DFT results

| formula | case | functional | remark | result |
|---|---|---|---|---|
| the gas-phase dissociation TeH(iPr) → TeH + iPr | - | PBE0-D3(BJ)//ωB97X-D3(BJ) | not checked against measurements | dissociation energy at 0 K 1.99 eV |
| star-C4 adsorbed on Mo(110) | star-C4: three bare carbon atoms around a fourth | rev-vdW-DF2 | - | adsorbate net charge from Bader charge analysis -2.54 e; work function change upon adsorption at one adsorbate per 1.12 nm² 0.30 eV; largest harmonic frequency of the adsorbed species 893 cm⁻¹ |
| aqueous cleavage of the Si-O bond of C6H18O3Si3 (SMILES C[Si]1(C)O[Si](C)(C)[O:2][Si:1](C)(C)O1, between its mapped atoms) by OH⁻ | 3 further explicit waters, etchant at 1 mol/L, associative path | ωB97M-V/SMD//B3LYP-D4 | this method missed its lab check | electronic energy of the pre-reaction complex with respect to the separated reactants -37.4 kJ mol⁻¹; electronic energy of transition state 1 (silicon–oxygen bond formation) referenced to the infinitely separated reactants -3.7 kJ mol⁻¹; ΔE$_{el}$(separated reactants → intermediate adduct) -21.6 kJ mol⁻¹; electronic energy of TS2 (Si-O bond cleavage) relative to the separated reactants -9.9 kJ mol⁻¹; product complex (PC) electronic energy relative to infinitely separated reactants -68.7 kJ mol⁻¹ |
| gaseous SiH(NHtBu) | name: (tert-butylamido)hydridosilicon | ωB97M-V//ωB97X-D3(BJ) | not checked against measurements; more diffuse functions might bind the anion more; the ion is at best metastable | adiabatic electron affinity (EA_a) -0.09 eV; VDE (anion) 0.09 eV |